When CaIrO3-type alumina (space group Cmcm, no. 63) is calculated with r2SCAN, the hole conductivity effective mass (directional harmonic mean) is 1.040 mₑ.
We ran r²SCAN+D3(BJ) on CH3F (space group P21/c, no. 14) (remark: doubtful) and found that its hole conductivity effective mass (directional harmonic mean) is 3.174 mₑ.
We ran HSE06 on BaSrGe2Se4 (space group P2/m) (remark: doubtful) and found that its hole conductivity effective mass (directional harmonic mean) is 0.585 mₑ.
When CdAgCsS2 (space group P2/c, no. 13) is calculated with r2SCAN, the hole conductivity effective mass (directional harmonic mean) is 1.059 mₑ.